First-principles data

## Ru(0001) (clean surface), bis(ethylcyclopentadienyl)ruthenium adsorbed on a full inhibitor layer of bis(dimethylamino)dimethylsilane (bound by SiMe2(NMe2)2 → SiC6H17N2* + ½ H2; 1.9 per nm²), less one molecule per cell,, supercell area of 1.57 nm²
rev-vdW-DF2//r2SCAN+rVV10 results
remark: not checked against measurements
non-dissociative adsorption energy (negative if bound): -1.00 eV

## a-SiO₂ slab with 4.1 surface OH per nm², Mo(CO)6 adsorbed on a full inhibitor layer of bis(dimethylamino)dimethylsilane (bound by SiMe2(NMe2)2 + H* → SiC4H12N* + C2H7N; 2.1 per nm²), less one molecule per cell,, supercell area of 1.45 nm²
rev-vdW-DF2//r2SCAN+rVV10 results
remark: not checked against measurements; one patch of a glass that a learned potential made; the reference layer relaxed to a lower form; the slab has a lower form
non-dissociative adsorption energy (negative if bound): -0.50 eV

## bare Cu(111), Si2Cl6 adsorbed on a full inhibitor layer of butanethiol (bound by BuSH → C4H9S* + ½ H2; 6.1 per nm²), 1.48 nm² cell
r2SCAN+rVV10 results
remark: not checked against measurements
non-dissociative adsorption energy (negative if bound): -0.32 eV

## Si-H/NH-terminated β-Si₃N₄(0001) (6.0 and 6.0 nm⁻², respectively), (dimethylamino)trimethylsilane adsorbed, supercell area of 1.50 nm²
HSE06-D3(BJ)//r2SCAN+rVV10 results
remark: not checked against measurements
non-dissociative adsorption energy (negative if bound): -0.69 eV

## amorphous Al2O3 with 7.2 OH per nm², WCl5 adsorbed on a full inhibitor layer of (dimethylamino)trimethylsilane (bound by SiMe3(NMe2) + H* → SiC3H9* + C2H7N; 2.7 per nm²), less one molecule per cell,, 1.11 nm² cell
HSE06-D3(BJ)//r2SCAN+rVV10 results
remark: not checked against measurements; one patch of a glass that a learned potential made; the slab has a lower form
non-dissociative adsorption energy (negative if bound): -1.77 eV

## W(110) (clean surface), HfCl4 adsorbed on a full inhibitor layer of butanethiol (bound by BuSH → C4H9* + S* + ½ H2; 2.7 per nm²), supercell area of 1.48 nm²
r2SCAN+rVV10 results
remark: not checked against measurements
non-dissociative adsorption energy (negative if bound): -0.60 eV

## bare Mo(110), MoCl5 adsorbed on a full inhibitor layer of 3-hexyne (bound by hexyne → C6H9* + ½ H2; 3.3 per nm²), less one molecule per cell,, 1.54 nm² cell
rev-vdW-DF2//r2SCAN+rVV10 results
remark: not checked against measurements
non-dissociative adsorption energy (negative if bound): -4.49 eV

## clean TiN(100) surface, bis(ethylcyclopentadienyl)ruthenium adsorbed on a full inhibitor layer of butylphosphonic acid (bound by BuPO3H2 → PC4H10O3* + ½ H2; 5.6 per nm²), supercell area of 1.78 nm²
rev-vdW-DF2//r2SCAN+rVV10 results
remark: not checked against measurements; its electronic state is in doubt
non-dissociative adsorption energy (negative if bound): -0.39 eV

## a-TiO₂ slab with 4.1 surface OH per nm², tetrakis(dimethylamido)titanium adsorbed, supercell area of 1.46 nm²
optB88-vdW//r2SCAN+rVV10 results
remark: not checked against measurements; one patch of a glass that a learned potential made
non-dissociative adsorption energy (negative if bound): -1.86 eV

## a-HfO₂ slab with 6.7 surface OH per nm², tetrakis(dimethylamido)hafnium adsorbed on a full inhibitor layer of hexamethyldisilazane (bound by SiMe3(NHSiMe3) + H* → SiC3H9* + SiC3H11N; 2.5 per nm²), less one molecule per cell,, supercell area of 1.19 nm²
rev-vdW-DF2//r2SCAN+rVV10 results
remark: not checked against measurements; one patch of a glass that a learned potential made
non-dissociative adsorption energy (negative if bound): -0.91 eV